Relaxed structures from a DFT study of SiH2I2 adsorbed on Co/Si-terminated CoSi(100) precovered with 4.3 PF3 per nm²

They can include metastable forms and reference structures, such as a clean host or a free molecule. Learned potentials proposed many of the starting structures, and made any amorphous part.

A slab (Co48F15H2I2P5Si49), relaxed in rev-vdW-DF2 with the first 48 atoms held:
121
Lattice="12.4992 0 0 -3.1248 9.3744 0 0 0 27.5" pbc="T T F"
Co 0 2.219 6
Co 6.25 2.219 6
Co 3.125 5.344 6
Co 9.374 5.344 6
Co 0 8.469 6
Co 6.25 8.469 6
Si 0.983 0 6.055
Si 7.232 0 6.055
Si 4.107 3.125 6.055
Si 10.357 3.125 6.055
Si 0.983 6.25 6.055
Si 7.232 6.25 6.055
Si 4.687 0.58 6.874
Si 10.937 0.58 6.874
Co 2.468 1.562 6.929
Co 8.718 1.562 6.929
Si 1.562 3.704 6.874
Si 7.812 3.704 6.874
Co -0.657 4.687 6.929
Co 5.593 4.687 6.929
Si -1.562 6.829 6.874
Si 4.687 6.829 6.874
Co 2.468 7.812 6.929
Co 8.718 7.812 6.929
Co 4.687 2.468 8.21
Co 10.937 2.468 8.21
Co 1.562 5.593 8.21
Co 7.812 5.593 8.21
Co -1.562 8.718 8.21
Co 4.687 8.718 8.21
Si 0.58 1.562 8.264
Si 6.829 1.562 8.264
Si 3.704 4.687 8.264
Si 9.954 4.687 8.264
Si 0.58 7.812 8.264
Si 6.829 7.812 8.264
Co 5.344 0 9.138
Co 11.594 0 9.138
Si 3.125 0.983 9.084
Si 9.374 0.983 9.084
Co 2.219 3.125 9.138
Co 8.469 3.125 9.138
Si 0 4.107 9.084
Si 6.25 4.107 9.084
Co -0.906 6.25 9.138
Co 5.344 6.25 9.138
Si 3.125 7.232 9.084
Si 9.374 7.232 9.084
Co 0.007 2.215 10.419
Co 6.269 2.22 10.423
Co 3.145 5.347 10.419
Co 9.385 5.345 10.42
Co 0.016 8.47 10.419
Co 6.261 8.472 10.426
Si 0.982 0.004 10.488
Si 7.24 0.004 10.505
Si 4.116 3.127 10.485
Si 10.357 3.118 10.493
Si 0.992 6.259 10.483
Si 7.234 6.266 10.493
Si 4.709 0.566 11.294
Si 10.938 0.557 11.317
Co 2.46 1.567 11.326
Si 1.578 3.692 11.28
Si 7.835 3.693 11.288
Co -0.664 4.691 11.323
Co 5.59 4.684 11.341
Si -1.548 6.821 11.285
Si 4.71 6.807 11.313
Co 2.469 7.816 11.346
Co 8.711 1.558 11.371
Co 8.706 7.825 11.354
Co 4.726 2.436 12.595
Co 10.963 2.426 12.606
Co 1.606 5.562 12.585
Co 7.846 5.583 12.594
Co -1.519 8.688 12.594
Co 4.73 8.674 12.621
Si 9.97 4.634 12.839
Si 0.587 1.491 12.857
Si 6.855 1.481 12.922
Si 3.712 4.606 12.868
Si 0.597 7.742 12.858
Si 6.845 7.743 12.941
Si 3.179 0.89 13.397
Si 0.054 4.006 13.383
Si 6.353 3.979 13.393
Si 3.189 7.134 13.44
Si 9.457 7.132 13.421
Si 9.427 0.886 13.522
Co 2.208 2.988 13.538
Co 8.494 3.036 13.547
Co -0.886 6.12 13.536
Co 5.338 6.058 13.601
Co 2.208 9.244 13.565
Co 8.508 9.258 13.616
H 12.185 0.598 14.846
P 5.164 0.112 15.614
P 2.022 3.18 15.584
P 8.816 3.433 15.553
P 5.247 5.695 15.643
P -0.634 6.332 15.574
Si 8.198 8.727 15.812
F 8.946 4.954 15.98
F 4.941 4.194 16.082
F 0.788 6.756 16.113
H 8.308 7.275 16.099
F 3.713 0.021 16.241
F 5.572 1.506 16.227
F 0.582 2.878 16.168
F 10.141 2.933 16.246
F 2.184 4.613 16.22
F -1.468 7.442 16.323
I 5.802 9.249 16.413
F -0.878 5.172 16.608
F 6.475 5.881 16.618
F 4.154 6.366 16.557
F 2.851 2.401 16.665
F 7.794 3.025 16.68
F 2.747 8.585 16.695
I -0.073 0.252 17.866

A slab (Co48F15H2I2P5Si49), relaxed in rev-vdW-DF2 with the first 48 atoms held:
121
Lattice="12.4992 0 0 -3.1248 9.3744 0 0 0 27.5" pbc="T T F"
Co 0 2.219 6
Co 6.25 2.219 6
Co 3.125 5.344 6
Co 9.374 5.344 6
Co 0 8.469 6
Co 6.25 8.469 6
Si 0.983 0 6.055
Si 7.232 0 6.055
Si 4.107 3.125 6.055
Si 10.357 3.125 6.055
Si 0.983 6.25 6.055
Si 7.232 6.25 6.055
Si 4.687 0.58 6.874
Si 10.937 0.58 6.874
Co 2.468 1.562 6.929
Co 8.718 1.562 6.929
Si 1.562 3.704 6.874
Si 7.812 3.704 6.874
Co -0.657 4.687 6.929
Co 5.593 4.687 6.929
Si -1.562 6.829 6.874
Si 4.687 6.829 6.874
Co 2.468 7.812 6.929
Co 8.718 7.812 6.929
Co 4.687 2.468 8.21
Co 10.937 2.468 8.21
Co 1.562 5.593 8.21
Co 7.812 5.593 8.21
Co -1.562 8.718 8.21
Co 4.687 8.718 8.21
Si 0.58 1.562 8.264
Si 6.829 1.562 8.264
Si 3.704 4.687 8.264
Si 9.954 4.687 8.264
Si 0.58 7.812 8.264
Si 6.829 7.812 8.264
Co 5.344 0 9.138
Co 11.594 0 9.138
Si 3.125 0.983 9.084
Si 9.374 0.983 9.084
Co 2.219 3.125 9.138
Co 8.469 3.125 9.138
Si 0 4.107 9.084
Si 6.25 4.107 9.084
Co -0.906 6.25 9.138
Co 5.344 6.25 9.138
Si 3.125 7.232 9.084
Si 9.374 7.232 9.084
Co 0.015 2.218 10.418
Co 6.262 2.219 10.42
Co 3.146 5.346 10.427
Co 9.39 5.347 10.42
Co 0.014 8.472 10.422
Co 6.263 8.463 10.423
Si 0.986 0.008 10.489
Si 7.238 0.001 10.49
Si 4.111 3.134 10.49
Si 10.364 3.127 10.488
Si 0.992 6.255 10.488
Si 7.236 6.251 10.485
Si 4.701 0.575 11.29
Si 10.953 0.56 11.297
Co 2.458 1.567 11.345
Co 8.713 1.567 11.337
Si 1.576 3.689 11.297
Si 7.827 3.694 11.293
Co -0.664 4.693 11.337
Co 5.598 4.679 11.341
Si -1.543 6.822 11.289
Si 4.704 6.805 11.32
Co 2.462 7.82 11.346
Co 8.714 7.81 11.341
Co 10.981 2.432 12.596
Co 4.72 2.451 12.595
Co 1.601 5.56 12.594
Co 7.856 5.57 12.592
Co -1.529 8.696 12.596
Co 4.727 8.7 12.603
Si 0.585 1.484 12.892
Si 6.846 1.514 12.855
Si 3.713 4.62 12.883
Si 9.977 4.624 12.853
Si 6.835 7.731 12.854
Si 0.6 7.752 12.856
Si 3.197 0.881 13.419
Si 9.437 0.885 13.42
Si 0.059 4.018 13.419
Si 6.332 4.017 13.44
Si 3.187 7.146 13.438
Si 9.456 7.118 13.416
Co 5.325 6.125 13.54
Co 2.212 2.986 13.569
Co 8.5 3.013 13.553
Co -0.883 6.144 13.556
Co 8.464 9.222 13.57
Co 2.23 9.28 13.552
P 5.633 0.277 15.558
P 2.257 3.114 15.625
P 8.866 3.308 15.558
P -0.574 6.49 15.57
P 8.511 9.233 15.633
F 5.42 1.77 16.059
F 10.343 3.151 16.099
I 5.509 6.689 16.089
F -0.831 7.956 16.112
F 7.066 0.077 16.199
F 8.575 4.752 16.153
F 0.888 6.309 16.154
F 3.187 4.207 16.317
F 0.17 0.778 16.397
F 0.936 3.472 16.426
F 10.349 0.298 16.454
F 2.702 1.898 16.535
F 8.802 7.904 16.452
F 8.158 2.493 16.712
F -1.34 5.727 16.717
F 1.689 8.949 16.707
H 5.964 3.677 17.362
Si 5.674 4.998 17.956
H 4.381 5.063 18.678
I 7.46 5.724 19.448

A slab (Co48F15H2I2P5Si49), relaxed in rev-vdW-DF2 with the first 48 atoms held:
121
Lattice="12.4992 0 0 -3.1248 9.3744 0 0 0 27.5" pbc="T T F"
Co 0 2.219 6
Co 6.25 2.219 6
Co 3.125 5.344 6
Co 9.374 5.344 6
Co 0 8.469 6
Co 6.25 8.469 6
Si 0.983 0 6.055
Si 7.232 0 6.055
Si 4.107 3.125 6.055
Si 10.357 3.125 6.055
Si 0.983 6.25 6.055
Si 7.232 6.25 6.055
Si 4.687 0.58 6.874
Si 10.937 0.58 6.874
Co 2.468 1.562 6.929
Co 8.718 1.562 6.929
Si 1.562 3.704 6.874
Si 7.812 3.704 6.874
Co -0.657 4.687 6.929
Co 5.593 4.687 6.929
Si -1.562 6.829 6.874
Si 4.687 6.829 6.874
Co 2.468 7.812 6.929
Co 8.718 7.812 6.929
Co 4.687 2.468 8.21
Co 10.937 2.468 8.21
Co 1.562 5.593 8.21
Co 7.812 5.593 8.21
Co -1.562 8.718 8.21
Co 4.687 8.718 8.21
Si 0.58 1.562 8.264
Si 6.829 1.562 8.264
Si 3.704 4.687 8.264
Si 9.954 4.687 8.264
Si 0.58 7.812 8.264
Si 6.829 7.812 8.264
Co 5.344 0 9.138
Co 11.594 0 9.138
Si 3.125 0.983 9.084
Si 9.374 0.983 9.084
Co 2.219 3.125 9.138
Co 8.469 3.125 9.138
Si 0 4.107 9.084
Si 6.25 4.107 9.084
Co -0.906 6.25 9.138
Co 5.344 6.25 9.138
Si 3.125 7.232 9.084
Si 9.374 7.232 9.084
Co 0.012 2.216 10.427
Co 6.265 2.22 10.418
Co 3.137 5.344 10.422
Co 9.392 5.341 10.416
Co 0.015 8.47 10.42
Co 6.268 8.474 10.428
Si 0.991 0 10.49
Si 7.235 0.012 10.487
Si 4.114 3.127 10.489
Si 10.36 3.128 10.493
Si 0.985 6.257 10.488
Si 7.24 6.253 10.485
Si 4.704 0.562 11.3
Si 10.957 0.564 11.314
Co 2.465 1.567 11.345
Co 8.71 1.568 11.347
Si 1.579 3.693 11.291
Si 7.826 3.69 11.296
Co -0.662 4.686 11.343
Co 5.587 4.695 11.336
Si -1.544 6.811 11.301
Si 4.701 6.824 11.285
Co 2.457 7.813 11.341
Co 8.726 7.803 11.328
Co 4.731 2.435 12.597
Co 10.972 2.458 12.607
Co 1.599 5.569 12.594
Co 7.856 5.563 12.59
Co -1.516 8.688 12.607
Co 4.714 8.697 12.588
Si 0.594 1.493 12.847
Si 3.723 4.626 12.846
Si 6.845 7.761 12.835
Si 6.841 1.489 12.89
Si 9.964 4.619 12.888
Si 0.591 7.736 12.89
Si 3.188 0.89 13.433
Si 9.448 0.887 13.43
Si 0.088 3.994 13.42
Si 6.308 4.022 13.418
Si 3.205 7.123 13.416
Si 9.444 7.14 13.422
Co 5.365 6.15 13.545
Co 8.453 9.258 13.523
Co 2.248 3.019 13.562
Co 8.457 3 13.569
Co -0.896 6.1 13.569
Co 2.222 9.229 13.57
P 5.745 6.522 15.532
P 8.496 3.138 15.627
P 2.63 3.378 15.563
P -0.769 6.136 15.628
P 2.309 9.297 15.632
I 12.158 0.432 16.014
F 4.107 3.17 16.096
F 2.423 4.853 16.1
F 7.227 6.327 16.079
F 5.575 8.016 16.061
F 6.391 0.962 16.34
F 9.394 4.24 16.321
F 0.349 7.007 16.326
F 7.168 3.485 16.421
F 4.132 0.271 16.467
F 8.969 1.929 16.539
F -0.49 4.809 16.452
F -1.977 6.672 16.506
F 2.771 8.042 16.48
F 5.008 5.815 16.732
F 1.898 2.644 16.756
Si 8.051 8.845 18.135
H 8.37 7.4 18.204
H 6.601 9.148 18.189
I -0.153 0.671 19.907

A slab (Co48F15H2I2P5Si49), relaxed in rev-vdW-DF2 with the first 48 atoms held:
121
Lattice="12.4992 0 0 -3.1248 9.3744 0 0 0 27.5" pbc="T T F"
Co 0 2.219 6
Co 6.25 2.219 6
Co 3.125 5.344 6
Co 9.374 5.344 6
Co 0 8.469 6
Co 6.25 8.469 6
Si 0.983 0 6.055
Si 7.232 0 6.055
Si 4.107 3.125 6.055
Si 10.357 3.125 6.055
Si 0.983 6.25 6.055
Si 7.232 6.25 6.055
Si 4.687 0.58 6.874
Si 10.937 0.58 6.874
Co 2.468 1.562 6.929
Co 8.718 1.562 6.929
Si 1.562 3.704 6.874
Si 7.812 3.704 6.874
Co -0.657 4.687 6.929
Co 5.593 4.687 6.929
Si -1.562 6.829 6.874
Si 4.687 6.829 6.874
Co 2.468 7.812 6.929
Co 8.718 7.812 6.929
Co 4.687 2.468 8.21
Co 10.937 2.468 8.21
Co 1.562 5.593 8.21
Co 7.812 5.593 8.21
Co -1.562 8.718 8.21
Co 4.687 8.718 8.21
Si 0.58 1.562 8.264
Si 6.829 1.562 8.264
Si 3.704 4.687 8.264
Si 9.954 4.687 8.264
Si 0.58 7.812 8.264
Si 6.829 7.812 8.264
Co 5.344 0 9.138
Co 11.594 0 9.138
Si 3.125 0.983 9.084
Si 9.374 0.983 9.084
Co 2.219 3.125 9.138
Co 8.469 3.125 9.138
Si 0 4.107 9.084
Si 6.25 4.107 9.084
Co -0.906 6.25 9.138
Co 5.344 6.25 9.138
Si 3.125 7.232 9.084
Si 9.374 7.232 9.084
Co 0.018 2.221 10.417
Co 6.261 2.226 10.423
Co 3.144 5.341 10.425
Co 9.385 5.342 10.422
Co 0.015 8.474 10.42
Co 6.262 8.465 10.417
Si 0.987 0.012 10.486
Si 7.236 0.011 10.487
Si 4.112 3.134 10.504
Si 10.362 3.128 10.486
Si 7.232 6.242 10.496
Si 0.992 6.25 10.487
Si 4.707 0.573 11.295
Si 10.951 0.56 11.29
Co 8.711 1.566 11.341
Si 1.581 3.686 11.307
Si 7.821 3.687 11.306
Co -0.658 4.697 11.331
Si -1.545 6.824 11.281
Si 4.711 6.808 11.297
Co 2.463 7.816 11.329
Co 8.711 7.808 11.332
Co 2.461 1.568 11.351
Co 5.587 4.681 11.381
Co 4.722 2.439 12.615
Co 10.986 2.432 12.584
Co 1.608 5.561 12.606
Co 7.842 5.554 12.61
Co -1.529 8.697 12.59
Co 4.726 8.696 12.587
Si 9.976 4.624 12.847
Si 0.583 1.481 12.883
Si 6.849 1.506 12.908
Si 3.719 4.596 12.923
Si 0.595 7.748 12.856
Si 6.833 7.741 12.852
Si 3.207 0.872 13.422
Si 9.444 0.887 13.423
Si 0.05 4.027 13.412
Si 3.204 7.126 13.381
Si 9.455 7.115 13.393
Si 6.337 3.987 13.517
Co -0.897 6.144 13.543
Co 2.179 2.969 13.612
Co 8.526 3.006 13.552
Co 5.358 6.139 13.592
Co 2.225 9.238 13.552
Co 8.458 9.213 13.553
H 5.978 6.711 14.861
P 8.93 3.327 15.561
P -0.72 6.446 15.583
P 8.444 9.016 15.607
P 2.506 9.094 15.595
P 1.87 2.733 15.661
Si 4.755 5.701 15.733
H 3.284 5.569 15.855
F 10.445 3.442 15.996
F 7.062 0.108 16.142
F 0.359 2.509 16.095
F -0.334 7.901 16.072
F 8.444 4.679 16.215
F 7.997 7.61 16.182
F 2.391 7.669 16.282
F 2.462 1.475 16.406
I 5.465 3.385 16.398
F 0.344 5.652 16.43
F 10.624 0.535 16.503
F -2.748 9.153 16.472
F -1.943 6.252 16.556
F 4.788 0.455 16.704
F 8.495 2.345 16.713
F 2.193 3.785 16.79
I 5.319 6.907 17.842

A slab (Co48F15H2I2P5Si49), relaxed in rev-vdW-DF2 with the first 48 atoms held:
121
Lattice="12.4992 0 0 -3.1248 9.3744 0 0 0 27.5" pbc="T T F"
Co 0 2.219 6
Co 6.25 2.219 6
Co 3.125 5.344 6
Co 9.374 5.344 6
Co 0 8.469 6
Co 6.25 8.469 6
Si 0.983 0 6.055
Si 7.232 0 6.055
Si 4.107 3.125 6.055
Si 10.357 3.125 6.055
Si 0.983 6.25 6.055
Si 7.232 6.25 6.055
Si 4.687 0.58 6.874
Si 10.937 0.58 6.874
Co 2.468 1.562 6.929
Co 8.718 1.562 6.929
Si 1.562 3.704 6.874
Si 7.812 3.704 6.874
Co -0.657 4.687 6.929
Co 5.593 4.687 6.929
Si -1.562 6.829 6.874
Si 4.687 6.829 6.874
Co 2.468 7.812 6.929
Co 8.718 7.812 6.929
Co 4.687 2.468 8.21
Co 10.937 2.468 8.21
Co 1.562 5.593 8.21
Co 7.812 5.593 8.21
Co -1.562 8.718 8.21
Co 4.687 8.718 8.21
Si 0.58 1.562 8.264
Si 6.829 1.562 8.264
Si 3.704 4.687 8.264
Si 9.954 4.687 8.264
Si 0.58 7.812 8.264
Si 6.829 7.812 8.264
Co 5.344 0 9.138
Co 11.594 0 9.138
Si 3.125 0.983 9.084
Si 9.374 0.983 9.084
Co 2.219 3.125 9.138
Co 8.469 3.125 9.138
Si 0 4.107 9.084
Si 6.25 4.107 9.084
Co -0.906 6.25 9.138
Co 5.344 6.25 9.138
Si 3.125 7.232 9.084
Si 9.374 7.232 9.084
Co 0.015 2.221 10.418
Co 6.261 2.21 10.415
Co 3.143 5.349 10.425
Co 9.385 5.35 10.425
Co 0.016 8.473 10.422
Co 6.264 8.469 10.421
Si 0.987 0.01 10.49
Si 7.236 0.001 10.496
Si 4.108 3.127 10.486
Si 10.362 3.13 10.49
Si 7.233 6.25 10.493
Si 0.991 6.258 10.492
Si 4.705 0.571 11.294
Si 10.957 0.564 11.298
Co 2.459 1.567 11.344
Co 8.714 1.571 11.335
Si 1.576 3.689 11.3
Si 7.82 3.694 11.302
Co -0.668 4.692 11.339
Co 5.608 4.653 11.301
Si -1.542 6.823 11.29
Si 4.699 6.806 11.305
Co 8.713 7.812 11.345
Co 2.469 7.814 11.359
Co 10.987 2.436 12.598
Co 4.728 2.458 12.592
Co 1.599 5.563 12.591
Co 7.851 5.576 12.611
Co -1.522 8.7 12.597
Co 4.738 8.711 12.607
Si 0.596 1.488 12.907
Si 6.846 1.524 12.867
Si 3.721 4.635 12.878
Si 9.976 4.62 12.865
Si 0.606 7.75 12.864
Si 6.847 7.753 12.877
Si 3.208 0.889 13.421
Si 9.443 0.899 13.418
Si 0.07 4.019 13.425
Si 6.315 4.043 13.443
Co 5.324 6.167 13.421
Si 9.466 7.122 13.415
Si 3.218 7.146 13.474
Co 2.233 9.281 13.546
Co 2.225 2.997 13.562
Co 8.498 3.009 13.556
Co -0.883 6.139 13.551
Co 8.473 9.225 13.571
P 5.651 0.189 15.576
P 2.329 3.1 15.627
P 8.804 3.27 15.587
P -0.599 6.457 15.574
P 8.416 9.171 15.636
F 5.549 1.671 16.116
F 10.277 3.099 16.137
F -0.89 7.909 16.133
F 8.492 4.688 16.212
F 0.859 6.284 16.157
F 3.919 9.184 16.215
F 3.323 4.117 16.315
F 10.185 0.142 16.382
F 8.705 7.822 16.418
F -0.009 0.732 16.484
F 2.724 1.818 16.467
F 1.035 3.475 16.457
F 8.087 2.405 16.688
F -1.369 5.659 16.688
F 1.612 8.892 16.668
H -1.086 9.366 18.514
I 4.421 1.762 19.825
Si -0.311 9.283 19.777
I 0.798 7.097 19.863
H 1.939 0.029 20.971
